DFT results

Within r²SCAN+U, the (01-11) facet of Y7AlCr8Te8O48 (space group No. 2) (remark: may be polar) is found to have a surface energy of 1.26 J/m2.
HfTa2N4 (space group No. 63) was studied in r2SCAN meta-GGA, where its density equals 12.77 g/cm³, its energy above competing phases equals 56 meV/atom, its cohesive energy equals 7.35 eV/atom and its states at Fermi level equals 0.36 per eV per atom.